DFT results

We ran DFT-r2SCAN on a neutral silicon-on-germanium antisite in ordered Sn0.25Ge0.125Si0.625 (space group R3m) (32-atom cell, μ_i = μ_i(pure element)) and found that its defect formation energy is 0.06 eV.
When aluminum incorporated on the carbon sublattice in SiCO4 (space group P2_1) (1 out of 4) is calculated with PET-OMat-S+D3(BJ) (machine-learned potential), the substitution energy is -4.56 eV.
We ran DFT-r2SCAN on the neutral lithium vacancy in lithium palladium antimonide LiPd2Sb (space group Fm-3m) (calculated in a cell of 32 atoms) and found that its density of states within about 0.4 eV of the Fermi level is 0.425 states/eV per atom.
We ran LAK on the cobalt palladium nickel silicide CoPdNi4Si12 (space group Cmmm) (remark: doubtful: it includes the strain energy of another functional's geometry) and found that its energy of formation is -0.15 eV per atom.
We ran WC on a (0 1 0)-oriented ordered Ge0.5Si0.5O2 surface (space group Cmmm) (slab thickness = 9.2 Å) and found that its electron affinity is 5.38 eV.
We ran DFT-PBE on Cu2GeSe3 (space group Cm) and found that its density of states within about 0.4 eV of the Fermi level is 0.227 states/eV per atom.
When the neutral zirconium vacancy in C49 ZrSi2 (calculated in a cell of 54 atoms) is calculated with DFT-PBEsol, the density of states within about 0.4 eV of the Fermi level is 0.224 states/eV per atom.
When ordered BiSbSe0.5Te2.5 (space group Cm) is calculated with SevenNet-l3i5+D3(BJ) (machine-learned potential), the bulk modulus is 37 GPa.
When the neutral mercury self-interstitial in ordered Cd0.5Hg0.5S (space group Cm) ((10-10) biaxial strain ε = -2.4%, 32-atom cell, relative to the pure elements) is calculated with rev-vdW-DF2 (remark: doubtful: it includes the strain energy of another functional's geometry), the defect formation energy is 2.08 eV.
When a neutral interstitial hydrogen atom in α-BiAsO4 (calculated in a cell of 24 atoms) is calculated with DFT-PBEsol, the net spin moment of the cell is 1 μB and the largest spin moment on one atom is 0.195 μB.
When nickel incorporated on the silicon sublattice in tantalum silicide TaSi2 (space group P3_112) (1 out of 18) is calculated with MACE-MPA-0 (machine-learned potential), the substitution energy is 0.40 eV.
When the neutral nitrogen vacancy (next to 4 Hf and 2 Zr) in ordered Zr0.5Hf0.5N (space group P4/mmm) (calculated in a cell of 32 atoms) is calculated with DFT-PBEsol, the mean outward shift of the defect site's first shell of neighbours is 0.020 Å and the largest shift of a host atom is 0.043 Å.
When a sheet of SnPtS4 (space group C2/m) (2 layers) is calculated with r²SCAN+D3(BJ), the cleavage energy is 0.34 J/m².
We ran DFT (LDA) on a neutral O interstitial in Mg14HfSn (space group Amm2) (32-atom cell, from the pure elements) (remark: doubtful: it includes the strain energy of another functional's geometry) and found that its defect formation energy is -5.13 eV.
When ordered Ta0.5Nb0.5C (space group P-6m2) is calculated with DFT-PBEsol, the elastic constant C13 is 142.5 GPa, the elastic constant C33 is 759.2 GPa and the elastic constant C44 is 66.42 GPa.
When the (11-20) facet of lithium niobium sulfide LiNbS3 (space group R-3) (slab thickness = 6.1 Å) is calculated with DFT-PBEsol, the mean distance to the nearest neighbour is 2.328 Å, the distance between the film's outermost nuclei is 5.982 Å and the shortest distance between two atoms is 2.195 Å.
We ran DFT-PBE on ScGa3O6 (space group R3) and found that its density is 5.524 g/cm³, its mean distance to the nearest neighbour is 1.963 Å, its mean distance from Sc to its 6 nearest neighbours is 2.124 Å and its mean distance from Ga to its 6 nearest neighbours is 2.038 Å.
We ran SevenNet-0+D3(BJ) (machine-learned potential) on a (0 1 0)-oriented monoclinic HfO2 surface (slab thickness = 10.4 Å) and found that its surface energy is 2.77 J/m².
We ran revPBE on the sodium titanium molybdenum oxide Na2TiMoO6 (space group R3) (remark: doubtful: it includes the strain energy of another functional's geometry) and found that its energy of formation is -2.13 eV per atom.
We ran DFT-HSE06 on ordered MoS0.5Se1.5 (space group P3m1) and found that its calculated widest gap near the Fermi level is 1.178 eV and its calculated gap between filled and empty levels is 1.178 eV.
We ran DFT-PBE on scandium incorporated on the titanium sublattice (14-fold site) in intermetallic Ti5Nb (space group P6/mmm) (1 out of 30) and found that its substitution energy is 0.20 eV.
When rock-salt TiC (space group Fm-3m) is calculated with DFT-PBEsol, the lattice constant a is 4.298 Å. In experiments on it, a = 4.32 Å.
We ran DFT-PBE on the (110) surface of SnSiO4 (space group I41/amd) (7.0 Å film) and found that its mean distance to the nearest neighbour is 1.741 Å, its distance between the film's outermost nuclei is 6.630 Å and its shortest distance between two atoms is 1.643 Å.
We ran rVV10 on the (110) surface of InBi (space group F-43m) (14.2 Å film) (remark: doubtful) and found that its density of states within about 0.2 eV of the Fermi level is 0.051 states/eV per atom.